amorphous Ga-Zn oxide (Ga:Zn = 1:2), O atom (bonded to 2 Ga and 2 Zn; 3.03 Å from the defect) at an O vacancy (charge 0; the missing O was bonded to 2 Ga and 1 Zn; nearest metals Ga at 1.5 Å, Ga at 1.6 Å, Zn at 2.0 Å, Zn at 2.7 Å and Zn at 3.6 Å) by LAK on r2SCAN geometries (remark: such values missed their lab check; a learned potential made the glass; the sign means little, as η is near 1) => C_Q (e²qQ/h) of ¹⁷O 2.56 MHz
Si₀.₅Ge₀.₅(100) (2×1) reconstruction with one H on each atom of the dimers, etch step (*Ge)2(*SiH)GeF + HF(g) → (*Ge)(*SiH)GeF2 + *GeH (HF breaking the Ge-Ge back bond), 1.22 nm² cell by ωB97M-V//r2SCAN+rVV10 (remark: not checked against measurements; one random arrangement of the alloy) => ΔE_ads before reaction (negative if bound) -0.53 eV, reaction energy from the separated reactants to the product -0.02 eV
gas-phase reaction CH3CH2CHCH2 → CH2CHCH2 + CH3 by a collision-limit estimate on PBE0-D3(BJ) with Lindemann falloff (remark: not checked against measurements) => decadic logarithm of the maximum rate coefficient in s⁻¹ at 300 °C in 100 Pa of N₂ -9.0
gas-phase dissociative electron attachment e⁻ + TiCpBr → TiCp + Br⁻ by ωB97M-V//ωB97X-D3(BJ) (remark: not checked against measurements; a ground state's spin is unsure) => thermochemical onset at 0 K 1.62 eV
bcc Fe (Im-3m), Li on Fe's site by RPBE => m_loc (solute) 0.0 Bohr magnetons, change in total magnetic moment due to the defect -1.5 Bohr magnetons
amorphous InGaZnO4, H atom (of a hydroxyl; nearest O at 0.993 and 1.71 Å; its O has Zn at 1.97 Å (which has 4 O), Zn at 2.10 Å (5 O), In at 2.18 Å (6 O)) at interstitial H (charge -1; as a hydroxyl; nearest metals Zn at 2.4 Å, Zn at 2.5 Å, Zn at 2.6 Å, In at 2.6 Å and Ga at 2.8 Å) by LAK on r2SCAN geometries (remark: such values missed their lab check, which had only other elements; a learned potential made the glass; it may ionize in a larger cell; metals trap two of the electrons, and in HSE06 such forms are almost never as stable as charge +1) => ²H quadrupole coupling constant C_Q 0.205 MHz, EFG asymmetry parameter η 0.02
amorphous SiO₂ network, one CH4 molecule, at one cell's lowest site, centred 3.24 Å from the nearest atom of the undisturbed glass, closest contact H to O 2.65 Å, at rest by r2SCAN+rVV10 (remark: a learned potential made the glass) => highest harmonic frequency of the guest (host atoms fixed) 3140 cm^-1, ω_harm of the guest (2nd highest mode, fixed host) 3140 cm^-1, guest harm. vib. freq. (3rd highest, glass fixed) 3130 cm^-1, 4th highest harmonic vibrational wavenumber of the guest in the rigid glass 3010 cm^-1, 5th highest harmonic vibrational wavenumber of the guest in the rigid glass 1540 cm^-1, 6th highest harmonic vibrational wavenumber of the guest in the rigid glass 1540 cm^-1
MoF₆ on clean Ta-terminated θ-TaN(0001), coverage 1.12 per nm², reacted: split into MoF4 (on Ta) and 2 × F (on Ta), 2 Mo-F bonds opened by r2SCAN+rVV10 (remark: this method missed its lab check; the surface is metastable, as it has a lower form; other products may be lower) => ΔE_ads, reactive, from the gas phase (exothermic < 0) -7.39 eV
gas-phase dissociative ionization e⁻ + GeH2(NMe3) → GeH(NMe3)⁺ + H + 2 e⁻ by PBE0-D3(BJ)//ωB97X-D3(BJ) (remark: not checked against measurements) => thermochemical onset at 0 K 8.91 eV
ZrCl₄ adsorbed at a hydroxylated wurtzite ZnO(0001) surface bearing 5.6 OH in bridging sites per nm², coverage 0.92 per nm², intact by r2SCAN+rVV10 (remark: the slab has an unscreened polarization field; a bond of the surface opens) => energy cost of deforming the surface to its adsorbed geometry 3.34 eV, adsorbate strain energy (distortion/interaction analysis) 2.36 eV, interaction energy between the deformed adsorbate and the deformed surface -9.61 eV, nonlocal vdW term of the adsorption energy -0.54 eV, adsorption-induced change in zero-point energy 0.03 eV, maximum adsorbate vibrational wavenumber (harmonic approximation) 798 cm^-1
Ge₄Se₃S (P1̄), aluminum on the germanium site (AlGe), an ordered alloy, on the 2i site with 1 S + 2 Se neighbours at a mean 2.53 Å, with the pure elements as reservoirs by HSE06 (remark: not checked against measurements) => formation energy (E_F = E_g/2) -0.38 eV, lowest-formation-energy charge state at midgap -1 e, defect formation energy of the +1 charge state for E_F at the valence band edge -1.04 eV, defect formation energy of the 0 charge state for E_F at the valence band edge -0.36 eV, defect formation energy of the -1 charge state for E_F at the valence band edge 0.35 eV
monoclinic hafnia, iron on the hafnium site (FeHf), charge 0, spin 2, about C1 symmetry, nucleus: Fe with 6 O at 1.82 to 2.26 Å, part of the defect and with the most spin by r2SCAN on HSE06 geometries (remark: the ground state is unsure) => local spin population from Voronoi analysis 3.546 electrons
α-aluminum oxide, interstitial cobalt atom (Coᵢ), net spin 2 μB at charge +3 and 3 μB at charge +2, in a metastable form at charge +3 by DD-r2SCAN (remark: a lower electronic state was found; from an extrapolated curve; such barriers missed their lab check, and real ones can be far lower) => hole capture barrier E_b (classical, CCD, initial charge state q = +2) 0.00 eV
magnesia (Fm3̄m), in tension along [111], other stresses relaxed by PBEsol (remark: the same calculation in r2SCAN missed its lab check; in r2SCAN an instability sets in before the peak) => theoretical tensile strength, taken at the first true-stress peak 72.5 GPa
CoCl₂ (101̄4), reaction Co(hfac)* + Cl* + Hhfac(g) → Co(hfac)2* + HCl(g) at a top Co atom (originally bonded to 5 Cl), 1.49 nm² cell by ωB97M-V//r2SCAN+rVV10 (remark: not checked against measurements; crowded by its periodic images) => energy change on ligand uptake 0.04 eV
aqueous Si-Si cleavage reaction between HF and the Si(OH)₃-SiH₃ cluster model of silicon, 6 further explicit waters, etchant at 1 mol/L, associative path by r2SCAN-D4/SMD//B3LYP-D4 (remark: this method missed its lab check) => Gibbs free energy of activation ΔG‡ at 25 °C for the greatest climb from the reactants or any previously reached minimum 68.4 kJ mol⁻¹, log10(k_Eyring/s⁻¹) per bond at 25 °C with 1 mol/L etchant 0.8